DFT results

* MgZnO2 (space group C2/m), +3% biaxial strain in the (001) plane, other dimensions held: PET-MAD-S 1.6 (machine-learned potential) strain energy 20.49 meV atom⁻¹, half-trace of the in-plane stress tensor (compression negative) 10.76 GPa
* ZnSnCl6 (space group R-3): PET-MAD-S 1.6 (machine-learned potential) shear modulus (VRH average) 20.84 GPa, Hill-averaged Young's modulus 52.19 GPa, C11 57.05 GPa, C12 16.04 GPa, C13 24.20 GPa, C33 79.42 GPa
* Hf2Pt3SSe9 (space group Cm): PET-OMat-S (machine-learned potential) (remark: doubtful: it includes the strain energy of another functional's geometry) formation energy per atom -0.7 eV atom⁻¹
* Ta3Nb3In2 (space group I4mm): AM05 (remark: doubtful: it includes the strain energy of another functional's geometry) formation energy per atom 0.0 eV atom⁻¹
* Zr2PtNiSi2 (space group R3m): DFT-LDA cell volume per atom 17 Å3/atom
* Ga4GeSe3 (space group P2/c): SevenNet-0 (machine-learned potential) cell volume per atom 21 Å3/atom
* C6H8N2 (space group P2_1/c), pressure: 4.5 GPa: PET-MAD-S 1.6+D3(BJ) (machine-learned potential) minimum optical phonon frequency ω_min at the Γ point (imaginary modes negative) 98.45 cm^-1
* Cu2HgGeSe2Te2 (space group P1): r2SCAN meta-GGA energy relative to the Fmm2 ordering -1.760 meV atom⁻¹
* Na2IrF6 (space group P-31m): HISS cell volume per atom 13 Å3/atom
* cubic NiO, biaxially strained by +0.8% in the (001) plane: SevenNet-0 (machine-learned potential) (remark: not the ground state) minimum optical phonon frequency ω_min at the Γ point (imaginary modes negative) 244.1 cm^-1
* Ba2ScBiO6 (space group R-3): DFT-LDA (remark: doubtful: it includes the strain energy of another functional's geometry) formation energy per atom -2.8 eV atom⁻¹
* UFe2Si2 (space group I4/mmm): r2SCAN meta-GGA magnetic moment per atom 0.3 μ_B/atom
* VZrS2Se2 (space group P-3m1), pressure: 2 GPa: DFT-LDA maximum site-projected spin moment 0.730 μB
* Zn7Cu (space group Fmmm): DFT-LDA (remark: doubtful: it relaxed to a cell whose proportions differ from the given one's by over 8%; without LO-TO splitting) maximum zone-center phonon frequency (no LO-TO splitting) 252 cm^-1
* InCuS2 (space group R-3m): DFT-LDA computed energy band gap 0.9 eV; vs lab value: InCuS2 (I-42d): band gap 1.56 eV
* LiYbAg2Sb2 (space group P-3m1), +3% equibiaxial strain in (0001), other strain components zero: r2SCAN meta-GGA half-trace of the in-plane stress tensor (compression negative) 3.827 GPa